crystal; system; functional; remark; quadrupole coupling C_Q of ¹⁷O [MHz]
am-InGaZnO4; O atom (bonded to 3 In and 1 Zn at 2.07 to 2.18 Å), quenched sample no. 2, free of defects; HSE06 on r2SCAN geometries; "such values missed their lab check; a learned potential made the glass"; 2.30